Computed values

According to rev-vdW-DF2, ordered W₀.₇₅Mo₀.₂₅Te₂ in No. 187 has a mean atomic volume of 25.4 A^3/atom.

According to SevenNet-0+D3(BJ) (machine-learned potential), ZrGe₂SiO₈ in No. 12 has a mean atomic volume of 9.9 A^3/atom.